Simulation summary

When Zr(NMe2)4 adsorbed on amorphous SiO2 with 4.1 OH per nm² (molecular adsorption, coverage 0.69 nm⁻²) is calculated with r2SCAN+rVV10 (remark: one small patch, and a learned potential made the glass; the surface is metastable, as it has a lower form; at best metastable, as a reacted form is lower in r2SCAN+rVV10), the min. d(Zr–O), adsorbate Zr to surface O is 2.51 angstrom, the min. d(N–Si), adsorbate N to surface Si is 1.93 angstrom, the largest change in d(Zr–N) from the free to the adsorbed molecule is 0.258 angstrom, the largest change in d(C–N) from the free to the adsorbed molecule is 0.030 angstrom and the largest change in d(C–H) from the free to the adsorbed molecule is -0.010 angstrom. We ran r2SCAN+rVV10 on Zr(OiPr)4 adsorbed on hydroxylated α-Al2O3(0001), with 15.3 bridging OH per nm² (molecular adsorption, coverage 0.73 nm⁻²) and found that its min. d(Zr–O), adsorbate Zr to surface O is 2.37 angstrom, its shortest H-bond distance r(H···O), surface-donated is 1.81 angstrom, its largest change in d(Zr–O) from the free to the adsorbed molecule is 0.078 angstrom and its largest change in d(C–O) from the free to the adsorbed molecule is 0.021 angstrom. We ran vdW-DF2 on Zr(NEtMe)4 adsorbed on Ru(0001), with a quarter layer of O in hcp hollows (2×2) (molecular adsorption, coverage 0.57 nm⁻²) and found that its min. d(Zr–O), adsorbate Zr to surface O is 2.16 angstrom.